Computed values

Calculations on Rh3Li [Imm2, #44] (r2SCAN structure, axes a < c < b) with r²SCAN + Boltzmann transport with a constant mean free path (remark: not checked against measurements) yield a transverse orbital magnetoresistance Δρ/ρ (averaged over three axes, with field times mean free path at 100 T nm) of 1.0 %, a transverse orbital magnetoresistance Δρ/ρ (averaged over three axes, with field times mean free path at 1000 T nm) of 32 %, a longitudinal orbital magnetoresistance Δρ/ρ (averaged over three axes, with field times mean free path at 100 T nm) of 0.22 % and a longitudinal orbital magnetoresistance Δρ/ρ (averaged over three axes, with field times mean free path at 1000 T nm) of 6.1 %. With HSE06 + Boltzmann transport with a constant mean free path, we obtain for Chevrel-phase YMo6S8 [R-3] (r2SCAN structure) (remark: not checked against measurements) a transverse orbital magnetoresistance Δρ/ρ (averaged over three axes, with field times mean free path at 100 T nm) of 1.2 %, a transverse orbital magnetoresistance Δρ/ρ (averaged over three axes, with field times mean free path at 1000 T nm) of 28 %, a longitudinal orbital magnetoresistance Δρ/ρ (averaged over three axes, with field times mean free path at 100 T nm) of 0.45 % and a longitudinal orbital magnetoresistance Δρ/ρ (averaged over three axes, with field times mean free path at 1000 T nm) of 15 %. Calculations on RuTaP [Pnma, #62] (r2SCAN structure, axes b < a < c) with HSE06 + Boltzmann transport with a constant mean free path (remark: not checked against measurements) yield a transverse orbital magnetoresistance Δρ/ρ (averaged over three axes, with field times mean free path at 100 T nm) of 1.5 %, a transverse orbital magnetoresistance Δρ/ρ (averaged over three axes, with field times mean free path at 1000 T nm) of 64 %, a longitudinal orbital magnetoresistance Δρ/ρ (averaged over three axes, with field times mean free path at 100 T nm) of 0.47 % and a longitudinal orbital magnetoresistance Δρ/ρ (averaged over three axes, with field times mean free path at 1000 T nm) of 9.7 %. With r²SCAN+SOC + Boltzmann transport with a constant mean free path, we obtain for Ir3LaB2 [P6/mmm, #191] (r2SCAN structure) (remark: not checked against measurements) a transverse orbital magnetoresistance Δρ/ρ (averaged over three axes, with field times mean free path at 100 T nm) of 1.3 %, a transverse orbital magnetoresistance Δρ/ρ (averaged over three axes, with field times mean free path at 1000 T nm) of 48 %, a longitudinal orbital magnetoresistance Δρ/ρ (averaged over three axes, with field times mean free path at 100 T nm) of 0.50 % and a longitudinal orbital magnetoresistance Δρ/ρ (averaged over three axes, with field times mean free path at 1000 T nm) of 11 %.